| crystal | symmetry | method | sulfur K-edge XANES linear dichroic signal [Mb] | redshift of the first sulfur K-edge peak from the conduction band onset by the Bethe-Salpeter equation [eV] |
|---|---|---|---|---|
| (SF3)(BF4) | P6_3mc, no. 186 | BSE on r2SCAN | 2.12 | 8.1 |
| SiS2F12 | Pnnm, no. 58 | BSE on r2SCAN | 1.41 | 7.2 |
| SOF2 | Pmn2_1, no. 31 | BSE on r2SCAN | 1.83 | 6.5 |
| Ag2HgSiSe3S | Cm, no. 8 | BSE on r2SCAN | 0.30 | -1.9 |